the reaction AlH(Me-amd)* → Al(Me-amd)* + H* on Co(0001) (Me-amd: N,N'-dimethylacetamidinate) was studied in r²SCAN+rVV10//rev-vdW-DF2 (remark: this method puts whole depositions too far uphill), where its ΔE of reaction with adsorbates at infinite separation equals -0.18 eV.
Within rev-vdW-DF2, the dissociation of adsorbed Al(CH₃)₂F into adsorbed Al(CH₃)₂ and F on Mo(111) (remark: this method puts whole depositions too far uphill) is found to have a ΔE of reaction with adsorbates at infinite separation of 0.56 eV.
Within RPBE//rev-vdW-DF2, the reaction of surface-bound Mo(NH)Cl₃ with one hydrogen adatom that leaves Mo(NH)Cl₂ and HCl adsorbed on the Mo/N-terminated (001) face of beta-phase Mo₂N (remark: this method puts whole depositions too far uphill; the program warned about an electronic state) is found to have a ΔE of reaction with adsorbates at infinite separation of 1.99 eV.
Within optB88-vdW//rev-vdW-DF2, the reaction Hhfac* → hfac* + H* on Ir(111) (Hhfac: hexafluoroacetylacetone (enol), hfac: hexafluoroacetylacetonate) (remark: not checked against measurements) is found to have a ΔE of reaction with adsorbates at infinite separation of 0.02 eV.